Computed values

We ran r2SCAN+rVV10 on the (001) facet of orthorhombic LaBiO$_2$I$_2$ [Pmma] and found that its ionisation energy I at the semilocal level is 6.73 eV and its semilocal electron affinity χ = E$_{vac}$ − E$_C$ is 3.80 eV.